crystal, system, theory, remark, result
"fluorinated rutile SnO2(110), with 4.7 terminal F and 4.7 bridging F per nm², after adsorbing 6.2 HF per nm²", 1.29 nm² cell, r²SCAN+rVV10, "a rebuilt layer, which a real surface needn't reach; sensitive to the slab's thickness", "pre-modification mean Bader charge of surface O that becomes bonded to 1 added H -1.31 e; post-modification mean Bader charge of surface O bound to 1 added H -1.28 e; mean d(O–Sn) of intact back bonds, pre-modification, surface O receiving 1 added H 2.047 angstrom; final mean length of surviving O–Sn back bonds at surface O coordinated by 1 added H 2.067 angstrom"
gas-phase ion-pair formation e⁻ + SiMe2(NH2) → SiMe2⁺ + NH2⁻ + e⁻, -, r²SCAN-D4//ωB97X-D3(BJ), not checked against measurements, thermochemical reaction threshold ΔE(0 K) 10.53 eV
amorphous In-Ga-Zn-O (In:Ga:Zn = 5:1:6), "O atom (bonded to 1 In and 3 Zn; to 3 Zn without the defect; 3.23 Å from the defect) at interstitial H (charge -1; as a hydroxyl; nearest metals Zn at 2.3 Å, Zn at 2.4 Å, Zn at 2.8 Å, Zn at 2.8 Å and In at 2.8 Å)", DFT (r2SCAN), "not checked against measurements; a learned potential made the glass; it may ionize in a larger cell; metals trap two of the electrons, and in HSE06 such forms are almost never as stable as charge +1; includes a lasting rearrangement of the glass; without the cell's charged background, about 0.2 eV higher per unit of positive charge; with the core hole its sign may differ", initial-state O 1s core-level binding energy shift relative to the O average in the defect-free film 0.16 eV; initial-state ΔBE(O 1s) vs. the same atom without the defect -0.03 eV
gaseous Sn(SH)3, name: tris(sulfanyl)tin, B2GP-PLYP-D3(BJ)//ωB97X-D3(BJ), not checked against measurements, vertical ionization energy 7.98 eV; adiabatic ionisation potential (AIP) 7.18 eV; EA_vert 2.39 eV; adiabatic electron affinity 3.14 eV; anion VDE 3.64 eV
first transition state in the aqueous cleavage of the Y-O bond of Y(OH)2(H2O)-OSi(OH)3 (a cluster model of a silicate of Y) by H3PO4, "3 further explicit waters, etchant at 1 mol/L, a path on which the metal first binds the new group; at this point: Y-O forms", ωB97M-V/SMD//B3LYP-D4, -, Wiberg bond order (WBO) of the yttrium–oxygen bond to the leaving group 0.67; IAO partial charge of the central Y 1.56 e; q_IAO(leaving O) -1.00 e; forming-bond Y–O Wiberg index 0.09
clean TiN(100) surface, "reaction HCOOH → O2CH* + H* (by O-H scission, with the H going to the surface's N), cell footprint 1.16 nm²", r²SCAN+rVV10, -, product-state length of the newly formed H–N bond 1.02 angstrom
amorphous In-Ga-Zn oxide (In:Ga:Zn = 1:3:2), "In atom (with a share of the trapped electrons; neighbours O at 2.11, 2.19 and 2.33 Å; nearest metal Ga at 2.99 Å; 2.05 Å from the defect) at an O vacancy holding one H (charge -1; as H on metal; the missing O was bonded to 2 In and 1 Ga; nearest metals Ga at 1.8 Å, In at 1.8 Å, In at 2.0 Å, Ga at 3.2 Å and Ga at 3.2 Å)", DFT (r2SCAN), "a learned potential made the glass; it may ionize in a larger cell; metals trap two of the electrons, and in HSE06 such forms are almost never as stable as charge +1", additional s electron count in the atom's sphere compared with its defect-free value 0.29
the gas-phase reaction Ir(iPr-amd)(chd) → Ir(iPr-amd) + chd, "chd: 1,3-cyclohexadiene, iPr-amd: N,N'-diisopropylacetamidinato", PBE0-D3(BJ), -, shortest Ir-C bond length to the leaving ligand in the reactant 2.077 angstrom; longest Ir-C(leaving ligand) distance in the reactant geometry 2.123 angstrom; total Wiberg-Mayer bond order to the leaving ligand 2.14; Bader charge of the leaving ligand in the reactant -0.23 e; electronic dissociation energy to frozen fragments 609 kJ/mol
the reaction MoCp(CO)2(NO)* → Mo(CO)2(NO)* + (Cp)* on Mo(110), -, optB88-vdW//rev-vdW-DF2, this method puts whole depositions too far uphill, ΔE of reaction with adsorbates at infinite separation 0.31 eV
"bare cubic TaN(100), distorted", "reaction MoF6 → MoF5* + F*, lateral cell area 1.54 nm², under 10 Pa of gas", transition-state theory on rev-vdW-DF2//r²SCAN+rVV10, this method missed its lab check on sticking probabilities; a lower path may exist; a structure isn't fully relaxed; its electronic state is in doubt; the ideal slab's distortion is peculiar to this cell, "log10(r_net / s⁻¹) per site at 150 °C, competing reactions neglected 4.2; log10(r_net / s⁻¹) per site at 250 °C, competing reactions neglected 4.2; log10(r_net / s⁻¹) per site at 350 °C, competing reactions neglected 4.2; log10(r_net / s⁻¹) per site at 450 °C, competing reactions neglected 4.1"
transition state of the gas-phase protolysis Rh(Me-amd)(CO)2 + CH3OH → Rh(CH3O)(CO)2 + HMe-amd, "singlet path; HMe-amd: N,N'-dimethylacetamidine, Me-amd: N,N'-dimethylacetamidinate", ωB97X-D3(BJ), -, interatomic distance R(Rh-N) of the cleaving bond 2.06 angstrom; bond order (Mayer) of the Rh–N bond undergoing cleavage 0.61; interatomic distance R(H-O) of the cleaving bond 0.99 angstrom; bond order (Mayer) of the H–O bond undergoing cleavage 0.90; length of the developing rhodium–oxygen bond 2.40 angstrom; forming-bond Rh-O Mayer BO 0.21
(01-12) twin boundary in corundum Al2O3, -, DFT (r2SCAN), not checked against measurements, GB energy 0.719 J/m²; volume expansion per unit grain boundary area -0.01 angstrom